Calculated properties

r²SCAN gives Mg3Ni8In (R3m, no. 160) a DOS at the Fermi level of 0.87 per eV per atom.
r²SCAN gives La2Cu2Zn15 (R-3m, no. 166) a L* value of 84, a color coordinate a* of -2, a CIE b* of -1 and a C*ab of 2.
r²SCAN predicts that Ba2SrGe2 (P4/mbm, no. 127) has a volume per atom of 35.6 Å³ per atom.
r²SCAN gives Th3SnN3 (C2/m, no. 12) an average QTAIM atomic volume of Th of 21.7 Å³, an average QTAIM atomic volume of Sn of 39.9 Å³ and an average QTAIM atomic volume of N of 16.3 Å³.
r²SCAN+U predicts that CrHfSnO6 (P-31c) has a volume per atom of 11.1 Å³ per atom.
r²SCAN+rVV10 gives the 119Sn Mössbauer spectrum of NH4K5Zn4Sn5S17 (I-4m2) an average isomer shift relative to CaSnO3 or SnO2 of 1.29 mm/s.
r²SCAN+rVV10 predicts that MFM-300(V(III)) (C16H8O10V2) has a hole eff. mass (ab plane) of 18 m_0 and a hole effective mass along the c axis of 6.7 m_0.
r²SCAN gives Sc2PdZn (Fm-3m, no. 225) a stiffness coefficient c11 of 142 GPa, a stiffness coefficient c12 of 80.5 GPa and a stiffness coefficient c44 of 52.2 GPa.
r²SCAN predicts that Mg3Ag4Sn2 (C2/m, no. 12) has a product of resistivity and electron mean free path along the least favourable axis of 20.5 ×10⁻¹⁶ Ω m².
r²SCAN+U+rVV10 gives KHgCoCl6 (C2, no. 5) a density-of-states mass of conduction electrons of 19 m_0, a CB effective density of states at room temperature of 2.1e+21 cm⁻³, a spacing of the two lowest conduction bands in the spin channel of the CBM of 0.10 eV, a hole effective mass of 6.1 m_0, a mh* (∥ layers) of 4.6 m_0 and a hole DOS effective mass of 6.9 m_0.
r²SCAN+rVV10 predicts that CaSbAs (Cmcm) has a L* value of 81, a color coordinate a* of -2, a CIE b* of 13 and a C*ab of 13.
r²SCAN+rVV10 gives Cs4Rb3KH8 (R-3m) a distance to the convex hull of 12 meV/atom, a crystal binding energy relative to isolated atoms of 1.86 eV per atom and a density of 3.09 g/cm^3.